Computed values

At the GFN1-xTB (tight binding) level, CuAu-ordered InGaP2 (+2% biaxial strain in the (001) plane) shows a ΔE vs. the undeformed cell of 5.444 meV/atom and a mean in-plane stress σ∥ (positive = tensile) of 1.780 GPa. At the PBE level, CsPbBrCl2 perovskite in P4/mmm (+0.75% uniaxial strain along [001]) shows a me* of 0.23 mₑ. According to PET-OMat-S (machine-learned potential), tetragonal Pb2MnCdO4 in P4/mmm (remark: doubtful: it relaxed to a cell whose proportions differ from the given one's by over 8%) has a mean atomic volume of 17 Å3/atom. According to SevenNet-0 (machine-learned potential), Heusler MnFe2Ge (remark: not the ground state; without LO-TO splitting) has a highest optical phonon frequency at Γ of 210 cm-1. According to PBEsol, Mg3SSe2 in P3m1 has a hole eff. mass (directional harmonic avg.) of 0.570 mₑ. According to SCAN, rhombohedral InGaNSb in R3m (remark: doubtful) has an average vF of 4.191 10⁵ m/s. According to PBEsol, TlGaPAs in Pmm2 has a polycrystalline shear modulus in the Voigt-Reuss-Hill approximation of 32.31 GPa, a Hill Young's modulus EH of 82.51 GPa, a Voigt-Reuss-Hill Poisson ratio ν_VRH of 0.277, a longitudinal wave speed cL in a polycrystal of 4.053 km/s, a transverse elastic wave velocity in the polycrystal of 2.251 km/s and an elastic-constant Debye temperature TD of 256.2 K. At the PBE level, rhombohedral Al4P2AsSb in R3m shows a C13 of 34.02 GPa, a C33 of 138.5 GPa, a C44 of 34.03 GPa, a Voigt-Reuss-Hill Poisson ratio ν_VRH of 0.257, a theoretical Vickers hardness (Hv, empirical model) of 5.914 GPa and a longitudinal wave speed cL in a polycrystal of 6.101 km/s. At the r²SCAN level, rhombohedral GeCSi6 in R3 (-2% biaxial strain in the (0001) plane) shows a strain component in the direction normal to (0001) of 1.650 %. According to PBE, orthorhombic HfZrN in Cmmm (-3.6% biaxial strain in the (100) plane) has a longest Zr–X distance (X = first-shell neighbor) of 2.191 angstrom and a strain component in the direction normal to (100) of 2.207 %. At the r2SCAN+rVV10 level, rhombohedral MnCl2 (manganese chloride) in R-3m (on the lattice of CoCl2) shows a C44 of 10.71 GPa, a largest atomic spin magnetic moment of 4.403 μB and a Voigt-Reuss-Hill Poisson ratio ν_VRH of 0.316. At the PBEsol level, a 2D sheet of Pt3Se4Te2 (+1% biaxial strain in its plane) (remark: doubtful) shows an electron work function of 4.8 eV. In the lab, CuGaS2 (chalcopyrite, I-42d) shows a band gap of 2.49 eV (direct). At the r²SCAN level, CuGaS2 in R3m shows a calculated energy gap of 0.5 eV. At the PBE0@PBE level, HfPbSi2O8 in Pmmm shows a calculated energy gap of 2.7 eV. At the PBEsol level, cubic TiTa in Pm-3m shows a density of states N(E) averaged over approximately EF ± 0.2 eV of 1.958 states/eV per atom, an average vF of 3.809 10⁵ m/s and an E − E(P-6m2) of -47.99 meV/atom. According to HSE06@PBE, a 2D sheet of Bi2S3 (bismuth(III) sulfide) (+6% uniaxial strain along a shortest lattice vector, other dimensions held) has an ionization potential of 6.9 eV. At the SCAN level, orthorhombic NbZr4N5 in Immm shows a calculated energy gap of 0.0 eV. At the rigid-ion Morse (force field) level, monoclinic MgZnO2 in Pm shows a mean atomic volume of 12 Å3/atom. According to HSE06, a 2D sheet of TiBr2 (titanium dibromide) (on the lattice of ZrBr2) has an ionization potential of 5.0 eV. At the PBE level, orthorhombic SnSiO4 in Cmmm (-0.75% biaxial strain in the (001) plane) shows a lowest zone-center optical phonon frequency (negative if imaginary) of 138.1 cm-1 and an average electronic part of the relative permittivity of 4.117. At the LDA level, a 2D sheet of BN (boron nitride) (-1.5% biaxial strain in its plane) shows an EA of 1.5 eV. According to PET-OMAD-S (machine-learned potential), tetragonal Ag2Cd in I4/mmm (-0.75% biaxial strain in the (001) plane) (remark: without LO-TO splitting) has a highest optical phonon frequency at Γ of 138 cm-1. At the PBEsol level, cubic Ta3Al in Pm-3n shows a mean atomic volume of 17 Å3/atom. At the MACE-MPA-0 (machine-learned potential) level, trigonal AlGa2P3 in P3m1 (on the lattice of AlGa2As3) shows a polycrystalline shear modulus in the Voigt-Reuss-Hill approximation of 38.03 GPa, a Hill Young's modulus EH of 90.27 GPa, a C11 of 103.2 GPa, a C12 of 23.93 GPa, a C13 of 17.90 GPa and a C33 of 106.6 GPa. According to PBEsol, hexagonal LiFeN in P6_3mc (-1.5% uniaxial strain along [0001]) has an a-axis lattice constant of 2.938 angstrom, a c-axis length of 8.290 angstrom, a ρ_calc of 4.115 g/cm^3, an average nearest-neighbor distance ⟨dNN⟩ of 1.914 angstrom, a smallest first-neighbour distance of iron of 1.760 angstrom and a longest Fe–X distance (X = first-shell neighbor) of 1.760 angstrom. According to PBE, trigonal TaReS2Te2 in P3m1 (-1.5% biaxial strain in the (0001) plane) has a density of states N(E) averaged over approximately EF ± 0.2 eV of 0.869 states/eV per atom. At the LAK level, orthorhombic RuTaO4 in Cmmm (remark: doubtful: it includes the strain energy of another functional's geometry) shows a formation energy per atom of -2.3 eV atom⁻¹. According to PBEsol, rhombohedral Cs2HfCl3I3 in R3m (remark: doubtful) has a me* of 1.44 mₑ. According to PBE, monoclinic Pt2Ni2GeSi3 in Pm (-1.5% uniaxial strain along [100]) has a longest Ni–X distance (X = first-shell neighbor) of 2.937 angstrom and an average strain perpendicular to the loading direction of 0.515 %. According to PBEsol, orthorhombic HfW in Cmmm has a lowest zone-center optical phonon frequency (negative if imaginary) of 93.13 cm-1. At the PBE level, orthorhombic In3P2As in Imm2 (remark: doubtful) shows an elastic-constant Debye temperature TD of 263.5 K. At the r2SCAN+D3(BJ)-ATM level, β-indium monoselenide in P6_3/mmc (-4.5% biaxial strain in the (0001) plane) shows a lowest zone-center optical phonon frequency (negative if imaginary) of 15.07 cm-1.